First-principles data

compound; space group; case; method; result
As2BiCl2Ta; P-6m2; -; PBEsol; mean density of states in a window of roughly ±0.2 eV centred on E_F 0.498 states/eV per atom
HgMgS4Zn2; P3m1; (0001) plane strained biaxially by +2.4%, remaining dimensions unchanged; PBE; calculated lowest direct band-gap energy E_dir 0.871 eV